Formula & System & Functional & Remark & Core-level Hf 4f7/2 binding-energy shift (relative to the substrate's own line) [eV] \\
\hline
aminated monoclinic HfO2(001), with 3.8 bridging NH2 and 3.8 bridging OH per nm² & surface Hf atom (bonded to 6 O, and to O of the adsorbate; 1.6 Å below the adsorbate-free surface's top heavy atom) beside reacted CO2 (turned into CH2NO2 (with NH2 from the slab, on Hf)), coverage 0.95 per nm² & PBEsol ΔSCF on r2SCAN+rVV10 geometries & its lab check passed, but had no case like this; the surface is metastable, as it has a lower form; other products may be lower; less sure for a transition metal in a compound & 0.27 \\